Calculated properties

With PBEsol, we obtain for Cl6 Hg1 Na2 Sn1 [R3] a bulk modulus K of 28 GPa.
With PBEsol, we obtain for magnesium aluminate [Cmcm] (under uniaxial strain of +1% in the [001] direction, other dimensions fixed) a lowest zone-center optical phonon frequency (negative if imaginary) of 111.9 cm⁻¹, a mean electronic dielectric constant ε_∞ of 3.340 and a static refractive index n(0) averaged over directions of 1.828. As measured, unstrained MgAl2O4 (Fd-3m) has an electronic permittivity of 3 (square of refractive index). As measured, unstrained MgAl2O4 (spinel, Fd-3m) has a refractive index of 1.715 (typical value, natural gem).
With EAM (force field), we obtain for Co2 Ni1 Pd1 Zr8 [P422] a lowest zone-center optical phonon frequency (negative if imaginary) of 80.01 cm⁻¹.
With HSE06+BSE, we obtain for F14 Nb1 Sr2 Ta1 [Pm] a binding energy of the lowest zero-momentum exciton of 3.052 eV, an excitation energy of the lowest-lying bright excitonic state of 5.567 eV and a BSE refractive index at 589 nm of 1.631.
With MACE-MPA-0 (machine-learned potential), we obtain for Ga2AlBSb4 [P3m1] a lowest zone-center optical phonon frequency (negative if imaginary) of 38.94 cm⁻¹.
Calculations on Ga1 Hf1 Pt2 [P63/mmc] with PET-MAD-S 1.6 (machine-learned potential) yield a cell volume per atom of 17.0 Å³/atom.
Calculations on Cu2 Ga1 Mn1 [Fm-3m] with HSE06 yield a total magnetic moment per atom of 1.07 μB per atom.
With N12, we obtain for Al1 As4 Ga3 [P-4m2] a cell volume per atom of 22.5 Å³/atom.